Zn₅Te₄S [Imm2], at T = 300 K | r2SCAN+rVV10 | a-axis lattice thermal conductivity 10 W/(m·K) | phonon thermal conductivity along b 7.9 W/(m·K) | κph ∥ c 9.0 W/(m·K)